Crystal, Space group, Case, Functional, Remark, Result
RhPdZnAl, P4mm, "(110) surface, 4.3 Å film", HSE, doubtful: it includes the strain energy of another functional's geometry, E_surf 1.70 J m-2
RbCu2Br3, Cmcm, "neutral point defect V(Br) (5-fold site), 24-site supercell", HSE, doubtful, calculated largest gap near E_F 1.434 eV